A tungsten atom occupying a hafnium lattice site adjacent to an oxygen monovacancy in m-hafnia (charge -1, spin 3/2, on the O site with 3 Hf at a mean 2.08 Å, about C1 symmetry, nucleus: O with 2 Hf at 2.03 to 2.13 Å and 1 W at 2.07 Å, 2.07 Å from the atom with the most spin) was studied in r²SCAN on HSE06 geometries (remark: in a test radical the isotropic part was over 25% off the all-electron value), where its ¹⁷O isotropic hyperfine coupling constant equals -3.54 MHz and its ¹⁷O anisotropic HFCC A_aniso (A∥ = A_iso + 2A_aniso) equals 2.00 MHz. Within r²SCAN on HSE06 geometries, a nitrogen atom occupying an oxygen lattice site adjacent to an yttrium atom occupying an aluminum lattice site in α-aluminum oxide [R3̄c] (charge 0, spin 1/2, about C1 symmetry, nucleus: O with 3 Al at 1.81 to 1.96 Å and 1 Y at 2.06 Å, 4.22 Å from the atom with the most spin) (remark: in a test radical the isotropic part was over 25% off the all-electron value) is found to have a ¹⁷O isotropic hyperfine coupling constant of -4.83 MHz and a ¹⁷O anisotropic HFCC A_aniso (A∥ = A_iso + 2A_aniso) of -3.21 MHz.